Computed values

Calculations on TaV2 Laves phase (space group Fd-3m, No. 227) with r2SCAN meta-GGA yield a density of 10.50 g/cm³, a cohesive energy of 5.89 eV/atom and a states at Fermi level of 1.716 per eV per atom.
With r2SCAN meta-GGA, we obtain for tetragonal MgAl4 (space group I4/mmm, No. 139) a root-mean-square Fermi velocity of 13.06 10⁵ m/s, a plasma frequency along a of 9.96 eV, a plasma frequency along b of 9.96 eV and a plasma frequency along c of 8.71 eV.
Calculations on monoclinic ordered CaLaTa0.5Nb0.5VO6 (space group Pc, No. 7) with r²SCAN+U yield a volume of 12.5 Å³ per atom.
With r²SCAN+rVV10, we obtain for Mo4S7 (space group Pm) a shear modulus of 27 GPa and a Young's modulus of 69 GPa.
Calculations on monoclinic TlV3O9 (space group Cc, No. 9) with r²SCAN+rVV10 yield a volume of 16.8 Å³ per atom.
With r²SCAN, on the structure from HSEsol, of the electrons alone, at long wavelengths, we obtain for orthorhombic KInSb4 (space group Pnma, No. 62) a refractive index in r2SCAN of 3.345 and a birefringence in r2SCAN of 0.561.
With r2SCAN meta-GGA, we obtain for a (0 1 1)-oriented surface of monoclinic Ca2BiNbO6 (space group P2_1/c, No. 14) an ionization potential of 3.68 eV.
With r²SCANh, we obtain for cubic Sr3Cd3Sb4 (space group I-43d, No. 220) a calculated least direct gap of 1.31 eV, a density of 6.04 g/cm³ and an energy above competing phases of 133 meV/atom.
With DFT (PBEsol), we obtain for orthorhombic Pr2AlGe4 (space group Pnma, No. 62) a volume of 21.4 Å³ per atom.
Calculations on tetragonal Rb3CuO2 (space group P4_12_12, No. 92) with r²SCAN+U yield a calculated least direct gap of 2.10 eV.
Calculations on trigonal Ca9Sn3N2 (space group P-3m1, No. 164) with r2SCAN meta-GGA yield a largest atomic moment of 0.02 μB and a magnetisation of 0.03 T.
With r²SCAN, with independent particles, we obtain for cubic La6Ni6P17 (space group I-43m, No. 217) a film's extinction coefficient k at 248 nm of 2.26 and a film's refractive index n at 248 nm of 2.47.